{"formula": "Mg3ZnSe2Te2", "sg": "C2", "xc": "LDA+U", "remark": "doubtful: it includes the strain energy of another functional's geometry", "mixing enthalpy with respect to I-42d Zn2SeTe and I-42d Mg2SeTe [meV atom⁻¹]": 9.854}